Within r2SCAN meta-GGA, PtSrF (space group R-3m, no. 166) is found to have a ρ of 8.052 g/cc, a mean nearest-neighbour distance of 2.475 Å, a unit-cell parameter a of 4.296 Å, a cell length c of 23.35 Å and an average distance from the Sr site to its 4 nearest neighbors of 2.596 Å.
W3Mg2O8 (space group P63mc, no. 186) was studied in r2SCAN meta-GGA (remark: doubtful: the cells may differ in a second way, such as a distortion that only some of them made, so their differences needn't come from the stated change), where its ρ equals 8.081 g/cc, its mean nearest-neighbour distance equals 1.973 Å, its unit-cell parameter a equals 5.762 Å, its cell length c equals 10.40 Å and its average distance from the W site to its 6 nearest neighbors equals 2.040 Å.
Within r2SCAN meta-GGA, A15 PtV3 (space group Pm-3n, no. 223) (-0.75% axial strain in the [110] direction) is found to have a ρ of 10.59 g/cc, a mean nearest-neighbour distance of 2.456 Å, a shortest bond length from V to its first coordination sphere of 2.384 Å, a longest center-to-vertex distance in the V coordination polyhedron of 2.938 Å and a mean ε_trans of 0.237 %.
Within r2SCAN meta-GGA, Al2SrS2Se2 (space group Cccm, no. 66) is found to have a ρ of 3.389 g/cc, a mean nearest-neighbour distance of 2.431 Å, a unit-cell parameter a of 6.094 Å, a lattice parameter b of 10.75 Å, a cell length c of 10.88 Å and an average distance from Al to its 4 nearest neighbors of 2.332 Å.
Within DFT (PBEsol), hexagonal Na3P (space group P63/mmc) is found to have a ρ of 1.813 g/cc, a mean nearest-neighbour distance of 2.861 Å, a unit-cell parameter a of 4.916 Å, a cell length c of 8.750 Å and an average distance from the P site to its 11 nearest neighbors of 3.047 Å. Measurements on Na3P (P63/mmc) find a density of 1.74 g/cm³ (Na3As type, 298 K) and a = 4.98, c = 8.797 Å (Na3As type).
CuAgGeSeTe2 (space group P21) was studied in r2SCAN meta-GGA, where its ρ equals 5.901 g/cc, its mean nearest-neighbour distance equals 2.511 Å, its unit-cell parameter a equals 7.304 Å, its lattice parameter b equals 6.938 Å, its cell length c equals 7.380 Å and its angle between the a and c axes of the conventional cell equals 119.5 deg.
Within r2SCAN meta-GGA, AgScTe2 (space group P3m1, no. 156) is found to have a ρ of 5.784 g/cc, a mean nearest-neighbour distance of 2.797 Å, a unit-cell parameter a of 4.271 Å, a cell length c of 7.416 Å and an average first-shell bond length around the Te site of 2.903 Å.
Within r2SCAN meta-GGA, La3AlC (space group Pm-3m) is found to have a ρ of 5.323 g/cc, a mean nearest-neighbour distance of 2.826 Å, a unit-cell parameter a of 5.219 Å and an average distance from the La site to its 2 nearest neighbors of 2.610 Å.